Computed values

## lithium calcium silicate (space group I-42m)
HSE06 results
computed least direct gap: 7.72 eV